Computed values

amorphous Al$_{2}$O$_{3}$ (7.2 OH nm⁻²) after the ligand exchange O-H* + RuCp2 → O-Ru(C$_{5}$H$_{5}$)* + CpH, reaction Ru(C5H5)* + H2 → RuH* + CpH, in-plane cell area 1.11 nm², pressure of the gas 10 Pa by transition-state theory on ωB97M-V//r2SCAN+rVV10 (remark: not checked against measurements; a bond of the adsorbed molecule is much longer than in the gas; a lower path may exist; one patch of a glass that a learned potential made; the slab has a lower form; with estimated vibrations) -> lg(k/s⁻¹) for the reaction starting from the adsorbed state, 250 °C -0.6
clean tungsten (110) surface, reaction [C3H4F3S]* + MoCl5 → Cl* + [C3H4F3S]MoCl4 at a full inhibitor layer of CF3C2H4SH (bound by CF3C2H4SH → C3H4SF3* + ½ H2; 6.1 per nm²), in-plane cell area 1.48 nm², pressure of the gas 10 Pa by transition-state theory on rev-vdW-DF2//r2SCAN+rVV10 (remark: not checked against measurements; from a constrained structure, not a true saddle; the top may be a constrained point on the way into the layer; with estimated vibrations) -> lg(k/s⁻¹) for the reaction starting from the adsorbed state, 400 °C -33.7
amorphous HfO2 with 6.7 OH per nm², reaction [C4H9S]* + Y(MeCp)3 → MeCp* + [C4H9S]Y(MeCp)2 (Y(MeCp)3 = tris(methylcyclopentadienyl)yttrium) at a full inhibitor layer of butanethiol (bound by BuSH + OH* → C4H9S* + H2O; 3.3 per nm²), less one molecule per cell,, 1.19 nm² cell, gas at 10 Pa by transition-state theory on HSE06-D3(BJ)//r2SCAN+rVV10 (remark: not checked against measurements; from a constrained structure, not a true saddle; one patch of a glass that a learned potential made; the constraint may raise the top; the products lie above the transition state; with estimated vibrations) -> lg(k/s⁻¹) for the reaction starting from the adsorbed state, 250 °C -9.3
bare TiN(100) surface, reaction Ru(cymene)(chd) → Ru(chd)* + cymene* (Ru(cymene)(chd) = (1,3-cyclohexadiene)(p-cymene)ruthenium) at a full inhibitor layer of bis(dimethylamino)dimethylsilane (bound by SiMe2(NMe2)2 → SiC4H12N* + C2H6N*; 1.1 per nm²), in-plane cell area 1.78 nm², pressure of the gas 10 Pa by transition-state theory on rev-vdW-DF2//r2SCAN+rVV10 (remark: not checked against measurements; from a constrained structure, not a true saddle; its electronic state is in doubt; with estimated vibrations) -> lg(k/s⁻¹) for the reaction starting from the adsorbed state, 250 °C -37.6
methylated amorphous SiO2 (a model of SiOCH), with 2.8 Si-CH3 and 1.4 OH per nm², carrying the product of O-H* + Mo(PhEt)2 → O-Mo(PhEt)(PhEt·H)*, reaction Mo(PhEt)(PhEt·H)* + H2 → MoH(PhEt)(PhEt·H)* + H* (with that H on an atom that held the fragment), 1.45 nm² cell, gas at 10 Pa by transition-state theory on rev-vdW-DF2//r2SCAN+rVV10 (remark: not checked against measurements; a lower path may exist; one patch of a glass that a learned potential made; the precursor's own reaction is doubtful; the slab may have a lower form; with estimated vibrations) -> lg(k/s⁻¹) for the reaction starting from the adsorbed state, 250 °C -0.2
clean copper (111) surface, reaction [C4H11O3Si]* + HfCp(NMe2)3 → NMe2* + [C4H11O3Si]Hf(C5H5)(NMe2)2* (HfCp(NMe2)3 = (cyclopentadienyl)tris(dimethylamido)hafnium) at a full inhibitor layer of butyltrihydroxysilane (bound by Si(nBu)(OH)3 → SiC4H11O3* + ½ H2; 5.4 per nm²), in-plane cell area 1.48 nm², pressure of the gas 10 Pa by transition-state theory on optB88-vdW//r2SCAN+rVV10 (remark: not checked against measurements; a surface atom is drawn up, over an unknown barrier; an inhibitor lifts off the surface, over an unknown barrier; from a constrained structure, not a true saddle; the reference layer relaxed to a lower form; with estimated vibrations) -> lg(k/s⁻¹) for the reaction starting from the adsorbed state, 250 °C -23.6
bare Ru(0001), reaction [C4H9S]* + Hf(MeCp)2Me2 → Me* + [C4H9S]Hf(MeCp)2Me (Hf(MeCp)2Me2 = dimethylbis(methylcyclopentadienyl)hafnium) at a full inhibitor layer of butanethiol (bound by BuSH → C4H9S* + ½ H2; 5.7 per nm²), less one molecule per cell,, 1.57 nm² cell, gas at 10 Pa by transition-state theory on rev-vdW-DF2//r2SCAN+rVV10 (remark: not checked against measurements; from a constrained structure, not a true saddle; with estimated vibrations) -> lg(k/s⁻¹) for the reaction starting from the adsorbed state, 250 °C -32.0
a-Si$_{3}$N$_{4}$ surface bearing 4.3 NH$_{2}$ groups and 4.3 NH groups per nm², reaction [C4H10O3Si]H* + HfCl4 → [C4H10O3Si]HfCl3* + HCl at a full inhibitor layer of butyltrihydroxysilane (bound by Si(nBu)(OH)3 + NH2* → SiC4H11O3* + NH3; 3.4 per nm²), in-plane cell area 1.16 nm², pressure of the gas 10 Pa by transition-state theory on optB88-vdW//r2SCAN+rVV10 (remark: not checked against measurements; from a constrained structure, not a true saddle; its edge-sharing tetrahedra may be unusually reactive; one patch of a glass that a learned potential made; the slab has a lower form; the top may be a constrained point on the way into the layer; with estimated vibrations) -> lg(k/s⁻¹) for the reaction starting from the adsorbed state, 250 °C 8.3
H/Si$_{0.5}$Ge$_{0.5}$(100)-(2×1) (two H per dimer, one on each atom), reaction Si-H* + Ru(dmbd)(CO)3 → Si-Ru(CO)3(dmbd·H)* (Ru(dmbd)(CO)3 = tricarbonyl(2,3-dimethylbutadiene)ruthenium), in-plane cell area 1.22 nm², pressure of the gas 10 Pa by transition-state theory on optB88-vdW//r2SCAN+rVV10 (remark: r2SCAN+rVV10 missed its lab check on sticking probabilities; one random arrangement of the alloy; the saddle may be that of another motion; with estimated vibrations) -> lg(k/s⁻¹) for the reaction starting from the adsorbed state, 250 °C -0.2
Ge(100)-(2×1), with one H on each dimer atom, reaction Ge-H* + Hf(NMe2)4 → Ge-NMe2* + HfH(NMe2)3 (Hf(NMe2)4 = tetrakis(dimethylamido)hafnium), 1.28 nm² cell, gas at 10 Pa by transition-state theory on optB88-vdW//r2SCAN+rVV10 (remark: r2SCAN+rVV10 missed its lab check on sticking probabilities; a lower path may exist; with estimated vibrations) -> lg(k/s⁻¹) for the reaction starting from the adsorbed state, 250 °C 3.0
wz-CoO(0001) with 5.7 bridging OH nm⁻², as a model of the native oxide on cobalt, reaction Ru(tmm)(CO)3 → Ru(tmm)(CO)2* + CO (Ru(tmm)(CO)3 = tricarbonyl(trimethylenemethane)ruthenium) at a full inhibitor layer of butylphosphonic acid (bound by BuPO3H2 → PC4H10O3* + H*; 2.8 per nm²), in-plane cell area 1.40 nm², pressure of the gas 10 Pa by transition-state theory on optB88-vdW//r2SCAN+rVV10 (remark: not checked against measurements; this method nearly closes the oxide's gap; with estimated vibrations) -> lg(k/s⁻¹) for the reaction starting from the adsorbed state, 250 °C -8.2
bare Co(0001), reaction Ru(EtCp)2 → Ru(EtCp)* + EtCp* (Ru(EtCp)2 = bis(ethylcyclopentadienyl)ruthenium) at a full inhibitor layer of butylphosphonic acid (bound by BuPO3H2 → PC4H10O3* + ½ H2; 5.4 per nm²), less one molecule per cell,, 1.47 nm² cell, gas at 10 Pa by transition-state theory on optB88-vdW//r2SCAN+rVV10 (remark: not checked against measurements; a surface atom is drawn up, over an unknown barrier; from a constrained structure, not a true saddle; with estimated vibrations) -> lg(k/s⁻¹) for the reaction starting from the adsorbed state, 250 °C -37.7
H-terminated Si(110) (one H per top-layer Si atom), reaction Si-H* + MoCl5 → Si-Cl* + MoHCl4, in-plane cell area 1.25 nm², pressure of the gas 10 Pa by transition-state theory on HSE06-D3(BJ)//r2SCAN+rVV10 (remark: r2SCAN+rVV10 missed its lab check on sticking probabilities; its electronic state is in doubt) -> lg(k/s⁻¹) for the reaction starting from the adsorbed state, 250 °C 4.3
Mo(110) surface covered by half a monolayer of oxygen on triply coordinated sites in a (2×1) pattern, reaction Ru(tmm)(CO)3 → RuC6H6O2* + CO* (Ru(tmm)(CO)3 = tricarbonyl(trimethylenemethane)ruthenium) at a full inhibitor layer of (dimethylamino)trimethylsilane (bound by SiMe3(NMe2) → SiC3H9* + C2H6N*; 1.1 per nm²), less one molecule per cell,, in-plane cell area 1.82 nm², pressure of the gas 10 Pa by transition-state theory on optB88-vdW//r2SCAN+rVV10 (remark: not checked against measurements; from a constrained structure, not a true saddle; with estimated vibrations) -> lg(k/s⁻¹) for the reaction starting from the adsorbed state, 250 °C 10.8